r²SCAN+rVV10//rev-vdW-DF2 predicts that solid Hf(C13H14)(OMe)(Me) (C13H14 has SMILES CC(C)(c1ccc[cH-]1)c1ccc[cH-]1) (molecular crystal, space group P21/c, 4 formula units per primitive cell, hypothetical packing copied from the Zr analogue) (remark: the same calculation in rev-vdW-DF2 missed its lab check on differences between like compounds; melting and decomposition are ignored) has a log10 of the vapor pressure in Pa (25 °C) of -3.1, a log10 of the vapor pressure in Pa (75 °C) of -0.2, a log10 of the vapor pressure in Pa (125 °C) of 1.9, a log10 of the vapor pressure in Pa (175 °C) of 3.5 and a sublimation temperature at a vapor pressure of 1 Torr of 405 K.
r²SCAN+rVV10//rev-vdW-DF2 predicts that solid Al(C2H6Te)Cl3 (C2H6Te has SMILES C[Te]C) (molecular crystal, space group Pbcm, 4 formula units per primitive cell) (remark: the same calculation in rev-vdW-DF2 missed its lab check on differences between like compounds; melting and decomposition are ignored) has a log10 of the vapor pressure in Pa (25 °C) of -1.2, a log10 of the vapor pressure in Pa (50 °C) of 0.1, a log10 of the vapor pressure in Pa (100 °C) of 2.2, a log10 of the vapor pressure in Pa (150 °C) of 3.9 and a sublimation temperature at a vapor pressure of 1 Torr of 370 K.